Crystal & System & Functional & Remark & ΔE_rem (minimum over sites found, any ligands supplied by the surface) [eV] \\
\hline
H-terminated Ge(110) (one H per top Ge atom) with 2.2 HCl per nm² adsorbed & removal of one surface atom as GeCl2(g), periodic surface cell, 1.36 nm² in area & r²SCAN+rVV10 & not checked against measurements; a rebuilt layer, which a real surface needn't reach; an upper bound & 3.74 \\
initially bare AlN(10-10), after adsorbing 6.5 F per nm² & removal of one surface atom as AlF3(g), 0.93 nm² cell & HSE06//r²SCAN+rVV10 & not checked against measurements; a rebuilt layer, which a real surface needn't reach; an upper bound & 7.76 \\
initially clean TiO2-ended tetragonal SrTiO3(001) slab in which 9.9 O nm⁻² have each been replaced by 2 F & removal of one surface atom as TiF4(g), periodic surface cell, 1.21 nm² in area & HSE06//r²SCAN+rVV10 & not checked against measurements; a rebuilt layer, which a real surface needn't reach; an upper bound; the slab may be too thin & 2.79 \\
tungsten (110) surface, bare before adsorption, with 4.7 × 10¹⁴ Br atoms/cm² adsorbed & removal of one surface atom as WBr4(g), periodic surface cell, 0.85 nm² in area & r²SCAN+rVV10 & not checked against measurements; an upper bound & 11.14 \\
Cl-covered ZrN(100) at a coverage of 19.1 Cl atoms/nm², starting from the clean surface & removal of one surface atom as ZrCl4(g), periodic surface cell, 0.84 nm² in area & RPBE//r²SCAN+rVV10 & not checked against measurements; a rebuilt layer, which a real surface needn't reach; an upper bound; its electronic state is in doubt; the slab may be too thin & 4.19 \\
F-substituted α-Al2O3(0001) (initially bare, 7.3 O replaced per nm², 2 F per replaced O) & removal of one surface atom as AlF3(g), periodic surface cell, 1.37 nm² in area & RPBE//r²SCAN+rVV10 & not checked against measurements; a rebuilt layer, which a real surface needn't reach; an upper bound & 1.42 \\
niobium (110) surface, bare before adsorption, with 13.0 × 10¹⁴ I atoms/cm² adsorbed & removal of one surface atom as NbI2(g), periodic surface cell, 0.92 nm² in area & r²SCAN+rVV10 & not checked against measurements; a rebuilt layer, which a real surface needn't reach; an upper bound & 3.73 \\
(111) surface of cubic bixbyite Y2O3, initially clean, after substitution of 2 Br for each of 1.5 O atoms per nm² & removal of one surface atom as YBr3(g), periodic surface cell, 1.94 nm² in area & rev-vdW-DF2//r²SCAN+rVV10 & not checked against measurements; an upper bound & 7.61 \\